Computed values

| formula | system | functional | remark | static isotropic electronic polarizability α_iso [Å^3] |
|---|---|---|---|---|
| gaseous GeH2Et | name: ethyldihydridogermanium | ωB97M-V without VV10//ωB97X-D3(BJ) | not checked against measurements | 9.30 |
| gaseous P(SiH3)2 | name: bis(silyl)phosphorus | ωB97M-V without VV10//ωB97X-D3(BJ) | not checked against measurements | 12.8 |
| gaseous LaO(OH) | name: hydroxooxolanthanum | ωB97M-V without VV10//ωB97X-D3(BJ) | not checked against measurements | 6.98 |
| gaseous Se(SiH3)2 | name: bis(silyl)selenium | ωB97M-V without VV10//ωB97X-D3(BJ) | not checked against measurements | 12.6 |
| gaseous La(OH) | name: hydroxolanthanum | ωB97M-V without VV10//ωB97X-D3(BJ) | not checked against measurements | 27.6 |
| gaseous Si(CF3)F2 | name: difluoro(trifluoromethyl)silicon | ωB97M-V without VV10//ωB97X-D3(BJ) | not checked against measurements | 6.39 |
| gaseous Mo(PhEt)2 | name: bis(ethylbenzene)molybdenum | ωB97M-V without VV10//ωB97X-D3(BJ) | not checked against measurements | 32.6 |
| gaseous TaO(NH2)3 | name: triamidooxotantalum | ωB97M-V without VV10//ωB97X-D3(BJ) | not checked against measurements | 10.6 |